AlPO<sub>4</sub> (P4<sub>2</sub>/mnm)
functional: r2SCAN
net spin moment: 0.0 μ_B/atom

Ba2MoTcO6 (P4/mmm)
functional: r2SCAN
net spin moment: 0.1 μ_B/atom

Sc<sub>3</sub>Ni<sub>5</sub>Cu<sub>7</sub>Cd<sub>3</sub> (P3m1)
functional: r2SCAN+rVV10
net spin moment: 0.0 μ_B/atom

TiMn2C (P4/nmm)
functional: r2SCAN
net spin moment: 0.0 μ_B/atom